Calculated properties

* orthorhombic (Pca2_1) Hf0.5Zr0.5O2(001) ferroelectric capacitor with Ti-terminated TiN(111) electrodes at zero bias, 8 cation planes thick, ordered alloy, rock-salt TiN strained to fit the film, abrupt single-domain model, polarization counted from cubic fluorite, with Ta in place of all the outermost cations and 1/2 O added for each outermost cation at its top interface, polarized away from the top interface: PBEsol on r²SCAN+rVV10 geometries (remark: the same calculation in HSE06 missed its lab check; the film became distorted at an interface) electron barrier height for polarization directed away from the interface 1.13 eV, φBn at the interface where P points from the film into the electrode 0.28 eV, p-type SBH (polarization away from the interface) 2.87 eV, hole barrier Φh at the interface with positive bound polarization charge 3.72 eV
* ferroelectric o-phase (Pca21) Hf0.5Zr0.5O2 (001) layer between two grounded W (110) contacts, 8 cation layers thick, ordered cation sublattice, bcc W matched to the film's in-plane cell, single-domain model with abrupt interfaces, polarization taken relative to cubic fluorite, Nb-substituted first electrode plane at the top interface, polarization pointing toward that interface: r²SCAN+rVV10 (remark: the same calculation in HSE06 missed its lab check) electron barrier height for polarization directed away from the interface 1.46 eV, φBn at the interface where P points from the film into the electrode 1.20 eV, p-type SBH (polarization away from the interface) 3.16 eV, hole barrier Φh at the interface with positive bound polarization charge 3.42 eV
* wurtzite Al0.67Sc0.33N(0001) film sandwiched between Ti-terminated TiN(111) electrodes under short-circuit conditions, 8 cation planes thick, ordered alloy with zigzag chains of the rarer cation, rock-salt TiN strained to fit the film, single domain, with 1/3 O added for each outermost cation at its top interface, polarized toward the top interface: PBEsol with a finer k-mesh on r²SCAN+rVV10 geometries (remark: the same calculation in HSE06 missed its lab check; the electrode is strained by up to 5.6%) electron barrier height for polarization directed away from the interface 0.48 eV, φBn at the interface where P points from the film into the electrode 1.30 eV, p-type SBH (polarization away from the interface) 2.39 eV, hole barrier Φh at the interface with positive bound polarization charge 1.57 eV